{"compound": "β-Si3N4(10-10) with surface densities of 4.5 nm⁻² for NH2 and 4.5 nm⁻² for NH", "system": "band of the antisymmetric N-H stretch of hydrogen-bonded NH2 bonded to Si (one mode per cell) at the reacting site after the step N-H* + HfCl4 → N-HfCl3* + HCl, supercell cross-section 1.3 nm²", "method": "r2SCAN+rVV10", "remark": "such values missed their lab check in r2SCAN+rVV10; the product may have lower forms", "ω_harm [cm^-1]": 3538, "harmonic wavenumber ν̃ of the deuterated analogue (D instead of H) [cm^-1]": 2606}